When V2CGa (R-3m) is calculated with r2SCAN+SOC, the volume is 11.9 Å³/atom. When Sr2Zn3Ge (Pmm2) is calculated with AM05, the electronic DOS in a window of about ±0.2 eV centered on the Fermi energy is 0.552 states/eV per atom. We ran PET-MAD-S 1.6+D3(BJ) (machine-learned potential) on LiMgH3 (R3c) and found that its volume is 9.1 Å³/atom. We ran r2SCAN on ordered Cs0.5Rb1.5S (P-4m2) (lattice parameters set to CsRb3Se2 values) and found that its average distance from each atom to its closest neighbor is 3.523 angstrom and its S-site bond length averaged over the 8 nearest neighbours is 3.534 angstrom. When CsRbCaCl4 (I4mm) ((001)-plane biaxial strain: -2.4%) is calculated with r2SCAN, the energy relative to the unstrained structure is 6.451 meV/atom and the average in-plane stress (tensile positive) is -1.320 GPa. We ran HSE06 on GdFe2Si2 (I4/mmm) (remark: doubtful) and found that its calculated bandgap energy is 0.00 eV. We ran PBEsol on Zr3Au6Fe2Co (C2/m) and found that its Debye temperature from elastic wave velocities is 281.4 K. We ran MACE-MPA-0+D3(BJ) (machine-learned potential) on ScY3Ga2N6 (P3m1) and found that its Voigt–Reuss–Hill shear modulus is 35.54 GPa, its VRH Young's modulus is 96.13 GPa, its elastic stiffness coefficient c11 is 154.1 GPa, its elastic stiffness coefficient c12 is 90.90 GPa, its elastic stiffness coefficient c13 is 92.27 GPa and its elastic stiffness coefficient c33 is 123.6 GPa. We ran r2SCAN on HfPd2 (Fddd) and found that its ρ_calc is 12.97 g cm⁻³, its average distance from each atom to its closest neighbor is 2.762 angstrom, its unit cell dimension a is 5.012 angstrom, its b-axis length is 8.469 angstrom, its lattice parameter c is 9.440 angstrom and its Hf-site bond length averaged over the 10 nearest neighbours is 2.820 angstrom. We ran r2SCAN on Ga3AlNSb3 (Cm) and found that its ΔEf is -0.11 eV atom⁻¹. We ran PBEsol on ZrPd2Au (I4/mmm) (at a pressure of 10 GPa) and found that its electronic DOS in a window of about ±0.2 eV centered on the Fermi energy is 0.310 states/eV per atom and its Fermi-surface average of vF is 6.095 10⁵ m/s. We ran PBEsol on Mg2CdZnO4 (R-3m) and found that its Voigt–Reuss–Hill shear modulus is 74.64 GPa, its VRH Young's modulus is 193.8 GPa, its elastic stiffness coefficient c11 is 269.1 GPa, its elastic stiffness coefficient c12 is 106.6 GPa and its elastic stiffness coefficient c13 is 98.10 GPa. We ran r2SCAN on ordered Ba0.75Ca0.25Se (P4/mmm) and found that its unit cell dimension a is 4.611 angstrom, its lattice parameter c is 12.94 angstrom, its ρ_calc is 4.633 g cm⁻³ and its average distance from each atom to its closest neighbor is 3.141 angstrom. We ran r2SCAN+D4 on Zn2SSe (I-42d) (+0.5% biaxial strain in the (110) plane) and found that its energy relative to the unstrained structure is 0.452 meV/atom and its average in-plane stress (tensile positive) is 0.689 GPa. We ran MACE-MPA-0 (machine-learned potential) on K2Li2PbO4 (C2/m) and found that its lowest Γ-point phonon frequency excluding acoustic modes (imaginary reported as negative) is 59.85 cm⁻¹. When MgCdSSe (P4/mmm) is calculated with r2SCAN, the ΔEf is -1.10 eV atom⁻¹. We ran HISS on Ti4RuAlN2 (P-6m2) and found that its electronic DOS in a window of about ±0.2 eV centered on the Fermi energy is 0.448 states/eV per atom. When MgGa2PbN4 (I-42m) is calculated with r2SCAN+rVV10, the hole effective mass (harmonic mean over directions) is 0.293 mₑ. We ran PET-OMAD-S (machine-learned potential) on ZrAuAl2 (P4/mmm) (remark: without LO-TO splitting) and found that its top zone-centre optical mode is 322 cm⁻¹. We ran PBEsol+DMFT on Sc2TiN (Immm) (lattice parameters set to Sc2ZrN values) and found that its max. long-lived d moment (PM state) is 0.276 μB, its largest unscreened (instantaneous) d-shell local moment is 1.628 μB and its ratio of the quasiparticle effective mass to the band mass is 1.163. When Ga2Se2Te (I41md) (-1% uniaxial strain along [001]) is calculated with HSE06, the calculated bandgap energy is 2.65 eV. When Nb3VNi4 (I4mm) is calculated with PET-OMat-S (machine-learned potential), the bulk modulus is 181 GPa. We ran PET-MAD-S 1.6+D3(BJ) (machine-learned potential) on antiferroelectric KCN and found that its ΔEf is -0.45 eV atom⁻¹. Experiment gives KCN (Fm-3m) a formation enthalpy of -113 kJ/mol, or -0.3904 eV/atom (298 K). We ran r2SCAN+rVV10 on CaMnF6 (R-3m) and found that its ΔEf is -3.30 eV atom⁻¹.